r2SCAN meta-GGA run on ordered Ba0.5Ca0.5Au (space group No. 194) finished: atomic volume = 30.2 Å3/atom
r2SCAN+U+rVV10 run on C12H18Co3N4O18 (space group No. 2) finished: atomic volume = 8.9 Å3/atom
r2SCAN meta-GGA run on Sr4In3Ge (space group No. 25) finished: atomic volume = 34.3 Å3/atom
r2SCAN meta-GGA run on Nb3WS6 (space group P6322) finished: atomic volume = 17.8 Å3/atom